Computed values

[ωB97X-D3(BJ)] transition state of the gas-phase reaction Ru(EtCp)2 + Si(OH)(NH2)3 → Ru(OSi(NH2)3)(EtCp) + EtCpH, singlet path; second reactant: a molecular model of a silanol on nitride; surface modeled: silicon nitride; EtCpH: 1-ethylcyclopentadiene (remark: another of the model's groups binds in the highest saddle, which may lie too low): Ru-C distance (breaking bond) = 2.40 Å, Ru-C Mayer bond order (breaking bond) = 0.87, H-O distance (breaking bond) = 1.21 Å, H-O Mayer bond order (breaking bond) = 0.41, forming Ru–O bond length = 2.19 Å, Mayer bond index for the forming Ru-O bond = 0.34
[ωB97X-D3(BJ)] gas-phase protolysis Ru(EtCp)(dmpd) + HCl → Ru(EtCp)Cl + Hdmpd, Hdmpd: 2,4-dimethyl-1,3-pentadiene, dmpd: 2,4-dimethylpentadienyl: bond length r(Ru–C) (reactant 1, reacting bond) = 2.13 Å, MBO(Ru–C) for the reacting bond in the first reactant = 2.96, first reactant's Hirshfeld charge on ruthenium = 0.34 e, length of the reacting H–Cl bond in the second reactant = 1.28 Å, Mayer bond index for the H-Cl bond that reacts in the second reactant = 0.99
[ωB97X-D3(BJ)] gas-phase ligand exchange Ru(C2H5)Cp(CO)2 + AlH3 → RuH(C2H5)(CO)2 + AlH2Cp: bond length r(Ru–C) (reactant 1, reacting bond) = 2.25 Å, MBO(Ru–C) for the reacting bond in the first reactant = 1.82, first reactant's Hirshfeld charge on ruthenium = 0.33 e, length of the reacting Al–H bond in the second reactant = 1.59 Å, Mayer bond index for the Al-H bond that reacts in the second reactant = 0.95, charge on the aluminum centre in the second reactant by Hirshfeld partitioning = 0.49 e
[ωB97X-D3(BJ)] intermediate of the gas-phase ligand exchange Ru(EtCp)2 + AlCl3 → Ru(EtCp)Cl + Al(EtCp)Cl2, spin multiplicity 1, containing both the breaking and the forming bonds: scissile Ru–C bond distance = 2.13 Å, Mayer bond order (MBO) of the Ru–C bond cleaved during the reaction = 1.81, scissile Al–Cl bond distance = 2.21 Å, Mayer bond order (MBO) of the Al–Cl bond cleaved during the reaction = 0.74, r(Ru–Cl) for the bond made in the reaction = 2.50 Å, ruthenium-chlorine bond order from Mayer analysis for the bond that the reaction forms = 0.45
[ωB97X-D3(BJ)] transition state of the gas-phase ligand exchange RuCp2 + AlCl3 → RuCpCl + AlCpCl2, step 1 of 2 on the singlet surface: scissile Ru–C bond distance = 2.19 Å, Mayer bond order (MBO) of the Ru–C bond cleaved during the reaction = 1.94, scissile Al–Cl bond distance = 2.16 Å, Mayer bond order (MBO) of the Al–Cl bond cleaved during the reaction = 0.87, r(Ru–Cl) for the bond made in the reaction = 2.87 Å, ruthenium-chlorine bond order from Mayer analysis for the bond that the reaction forms = 0.24
[ωB97X-D3(BJ)] transition state of the gas-phase ligand exchange Ru(EtCp)(dmpd) + Al(CH3)3 → Ru(dmpd)(CH3) + Al(EtCp)(CH3)2, singlet path, step 1 of 2; dmpd: 2,4-dimethylpentadienyl: scissile Ru–C bond distance = 2.16 Å, Mayer bond order (MBO) of the Ru–C bond cleaved during the reaction = 1.54, scissile Al–C bond distance = 1.98 Å, Mayer bond order (MBO) of the Al–C bond cleaved during the reaction = 0.97, r(Ru–C) for the bond made in the reaction = 2.77 Å, ruthenium-carbon bond order from Mayer analysis for the bond that the reaction forms = 0.18
[ωB97X-D3(BJ)] gas-phase protolysis RuCp2 + CH3OH → Ru(CH3O)Cp + CpH: bond length r(Ru–C) (reactant 1, reacting bond) = 2.17 Å, MBO(Ru–C) for the reacting bond in the first reactant = 2.44, first reactant's Hirshfeld charge on ruthenium = 0.30 e, length of the reacting H–O bond in the second reactant = 0.96 Å, Mayer bond index for the H-O bond that reacts in the second reactant = 0.98
[ωB97X-D3(BJ)] transition state of the gas-phase protolysis Ru(dmpd)2 + HCl → Ru(dmpd)Cl + Hdmpd, singlet path, step 2 of 2; Hdmpd: 2,4-dimethyl-1,3-pentadiene, dmpd: 2,4-dimethylpentadienyl: scissile Ru–C bond distance = 2.19 Å, Mayer bond order (MBO) of the Ru–C bond cleaved during the reaction = 2.09, scissile H–Cl bond distance = 2.23 Å, Mayer bond order (MBO) of the H–Cl bond cleaved during the reaction = 0.14, r(Ru–Cl) for the bond made in the reaction = 3.29 Å, ruthenium-chlorine bond order from Mayer analysis for the bond that the reaction forms = 0.22
[ωB97X-D3(BJ)] transition state of the gas-phase protolysis Ru(C2H5)Cp(CO)2 + CH3OH → Ru(C2H5)(CH3O)(CO)2 + CpH, singlet PES: Ru-C distance (breaking bond) = 2.55 Å, Ru-C Mayer bond order (breaking bond) = 0.67, H-O distance (breaking bond) = 1.29 Å, H-O Mayer bond order (breaking bond) = 0.33, forming Ru–O bond length = 2.07 Å, Mayer bond index for the forming Ru-O bond = 0.50
[ωB97X-D3(BJ)] transition state of the gas-phase protolysis Ru(EtCp)2 + N2H4 → Ru(NH2NH)(EtCp) + EtCpH, singlet path; EtCpH: 1-ethylcyclopentadiene: Ru-C distance (breaking bond) = 2.34 Å, Ru-C Mayer bond order (breaking bond) = 0.97, H-N distance (breaking bond) = 1.30 Å, H-N Mayer bond order (breaking bond) = 0.37, forming Ru–N bond length = 2.06 Å, Mayer bond index for the forming Ru-N bond = 0.93
[ωB97X-D3(BJ)] gaseous Ru(C4H6)⁻, doublet, anion of: (butadiene)ruthenium: Ru(center)–C(ligand) distance = 2.061 Å
[ωB97X-D3(BJ)] the gas-phase reaction Ru(C2H5)Cp(CO)2 + cyclo[OSiH2OSiH2OSiH2OSiH2] → Ru(OSiH2OSiH2OSiH2OSiH2CH2CH3)Cp(CO)2, second reactant: a molecular model of a siloxane ring of four Si; surface modeled: silica: bond length r(Ru–C) (reactant 1, reacting bond) = 2.13 Å, MBO(Ru–C) for the reacting bond in the first reactant = 0.91, first reactant's Hirshfeld charge on ruthenium = 0.33 e, length of the reacting Si–O bond in the second reactant = 1.63 Å, Mayer bond index for the Si-O bond that reacts in the second reactant = 1.12, Hirshfeld charge of the reacting Si atom in the second reactant = 0.5 e
[ωB97X-D3(BJ)] gas-phase reaction Ru(C2H5)Cp(CO)2 + cyclo[NHSiH2NHSiH2] → Ru(NHSiH2NHSiH2CH2CH3)Cp(CO)2, second reactant: a molecular model of a silazane ring of two Si; surface modeled: silicon nitride: bond length r(Ru–C) (reactant 1, reacting bond) = 2.13 Å, MBO(Ru–C) for the reacting bond in the first reactant = 0.91, first reactant's Hirshfeld charge on ruthenium = 0.33 e
[ωB97X-D3(BJ)] product complex of the gas-phase ligand exchange Ru(C2H5)Cp(CO)2 + BH3 → RuHCp(CO)2 + BH2CH2CH3, S = 0: scissile Ru–C bond distance = 3.71 Å, Mayer bond order (MBO) of the Ru–C bond cleaved during the reaction = 0.00, scissile B–H bond distance = 1.51 Å, Mayer bond order (MBO) of the B–H bond cleaved during the reaction = 0.27, r(Ru–H) for the bond made in the reaction = 1.63 Å, ruthenium-hydrogen bond order from Mayer analysis for the bond that the reaction forms = 0.59
[ωB97X-D3(BJ)] gas-phase protolysis Ru(dmpd)2 + HCl → Ru(dmpd)Cl + Hdmpd, Hdmpd: 2,4-dimethyl-1,3-pentadiene, dmpd: 2,4-dimethylpentadienyl: bond length r(Ru–C) (reactant 1, reacting bond) = 2.15 Å, MBO(Ru–C) for the reacting bond in the first reactant = 2.79, first reactant's Hirshfeld charge on ruthenium = 0.38 e, length of the reacting H–Cl bond in the second reactant = 1.28 Å, Mayer bond index for the H-Cl bond that reacts in the second reactant = 0.99
[ωB97X-D3(BJ)] intermediate of the gas-phase protolysis Ru(dmpd)2 + HCl → Ru(dmpd)Cl + Hdmpd, singlet, whose only reacting bonds are the old Ru-C and the new H-C; Hdmpd: 2,4-dimethyl-1,3-pentadiene, dmpd: 2,4-dimethylpentadienyl: scissile Ru–C bond distance = 2.14 Å, Mayer bond order (MBO) of the Ru–C bond cleaved during the reaction = 2.33, scissile H–Cl bond distance = 2.17 Å, Mayer bond order (MBO) of the H–Cl bond cleaved during the reaction = 0.22, r(Ru–Cl) for the bond made in the reaction = 3.62 Å, ruthenium-chlorine bond order from Mayer analysis for the bond that the reaction forms = 0.11